Computed values

- PtPdGe2 (Pmc21), (010) surface, 18.8 Å film: WC density of states within about 0.2 eV of the Fermi level 0.447 states/eV per atom
- Ge2SiN4 (Pm), aluminum-for-germanium substitution (site 3 of 4), 1 out of 12: DFT (PBE) lattice constant a 7.973 Å, lattice constant b 3.043 Å, lattice constant c 7.997 Å, mean distance from the doped site to its 4 nearest neighbours 1.860 Å, change in volume per atom 0.144 %
- C49 titanium disilicide (Cmcm), (001) surface, film thickness 3.5 Å: r2SCAN meta-GGA work function 4.35 eV; vs experimental value: TiSi2 (Fddd): work function = 3.95 eV
- PtGa, film with its surfaces parallel to the (001) planes, ~8 Å thick, outermost Pt replaced by Al: DFT (PBE) (remark: doubtful) work function 4.04 eV
- SnGeSSe3 (P3m1), neutral interstitial sulfur, 24 atoms per supercell, pure elements as reference: r²SCAN+D3(BJ) (remark: doubtful: it includes the strain energy of another functional's geometry) formation energy 0.74 eV
- palladium (Fm-3m), (111) surface, film thickness 9.0 Å: DFT (PBE) density of states within about 0.2 eV of the Fermi level 2.357 states/eV per atom
- KHgSb (P6_3/mmc), (11-20) surface, film thickness 9.6 Å: DFT (PBEsol) ionization energy 3.93 eV
- Al5GaAs2Sb4 (C2): DFT-LDA density 4.442 g/cm³, mean distance to the nearest neighbour 2.551 Å, lattice constant a 5.942 Å, lattice constant b 17.82 Å, lattice constant c 5.942 Å, β of the conventional cell 90.06 °
- Sc3AlInN5 (Cm): r2SCAN meta-GGA density 5.173 g/cm³, mean distance to the nearest neighbour 2.143 Å, lattice constant a 9.950 Å, lattice constant b 4.495 Å, lattice constant c 7.003 Å, β of the conventional cell 134.7 °
- GeBi2SeTe3 (R3m): vdW-DF-C09 formation energy -0.25 eV per atom
- BaSrSn2O4 (P2_1): DFT (PBEsol) volume 18.4 Å³ per atom
- zinc-blende indium(III) phosphide, (110) surface, film thickness 4.2 Å: HSE06@PBE calculated smallest direct gap 2.473 eV; vs experimental value: bulk InP (F-43m): band gap = 1.35 eV (300 K)
- YAl2 (Fd-3m), La substituting for Y, 1 in 8: MACE-MPA-0 (machine-learned potential) substitution energy 0.23 eV
- NbMoAl10 (P312), neutral vacant aluminum site (site 5 of 5), calculated in a cell of 36 atoms: WC density of states within about 0.4 eV of the Fermi level 0.507 states/eV per atom
- WMoO6 (Pm), sheet, 1 layer: HSE06@PBE (remark: doubtful) electron affinity 6.56 eV
- Ag2As2S3Te2Se (Cm): DFT (PBEsol) calculated band gap 0.00 eV
- TaNbN (P3m1): PET-MAD-S 1.6 (machine-learned potential) formation energy -0.94 eV per atom
- D019 WIr3 (P6_3/mmc), (0001) surface, film thickness 6.6 Å: r2SCAN meta-GGA mean distance to the nearest neighbour 2.649 Å, distance between the film's outermost nuclei 4.314 Å, shortest distance between two atoms 2.647 Å
- CuPt-type InGaAs2, neutral vacant indium site, calculated in a cell of 28 atoms: optB86b-vdW (remark: doubtful) net spin moment of the cell 0.004 μB, largest spin moment on one atom 0.001 μB
- GeSi2N4 (Pm): DFT (PBE) mean distance from Ge to its 4 nearest neighbours 1.837 Å
- CoCuAl (F-43m), (110) surface, film thickness 7.7 Å: r2SCAN meta-GGA magnetic moment 0.56 μB per atom
- WIrO6 (P4/mmm), neutral W-on-Ir antisite, 32-atom cell: r2SCAN meta-GGA density of states within about 0.4 eV of the Fermi level 0.367 states/eV per atom
- sodium silicide (C2/c), germanium-for-silicon substitution (site 1 of 2), 1 out of 16: PET-OMat-S+D3(BJ) (machine-learned potential) substitution energy -0.27 eV
- W3Mo2 (Fmmm), (010) surface, film thickness 8.9 Å: optB88-vdW (remark: doubtful: it includes the strain energy of another functional's geometry) surface energy 3.23 J/m²